Ba8P4SO (space group No. 12) by r²SCAN (remark: doubtful: the cell and its end members may not have kept one structure) → alloy formation enthalpy from the Cmce parent compounds Ba4P2O and Ba4P2S 6.843 meV per atom